Calculated properties

Formula  Space group  Case  Theory  Result
Mn₃CoLi₂O₈  R3m  biaxially strained by +0.5% in the (0001) plane  SevenNet-0 (machine-learned potential)  energy relative to the unstrained structure 0.354 meV per atom; average of the two in-plane principal stresses (tension taken as positive) 1.102 GPa
ZnMnS₂  Cm  biaxially strained by -0.75% in the (010) plane  PBEsol  total magnetic moment per atom 0.0 μB per atom
ordered KSnP₀.₅Sb₀.₅  P3m1  -  PW91  calculated band gap 0.2 eV
InAlO2  P4/mmm  -  PBE+D3(BJ)  ΔE_f -1.5 eV per atom
ordered Pt₂Ge₁.₅Si₁.₅  P6̄m2  -  PET-MAD-S 1.6 (machine-learned potential)  ΔE_f -0.4 eV per atom
ordered W₀.₅Mo₀.₅  Cmme  biaxially strained by +0.8% in the (001) plane  LDA  V/N 15 Å3/atom
SbFeNi2O6  R3  -  WC  largest single-site spin moment (m_max) 1.490 Bohr magnetons
Ni₂CoSi₆  P3̄m1  biaxially strained by -1.5% in the (0001) plane  GFN1-xTB (tight binding)  V/N 14 Å3/atom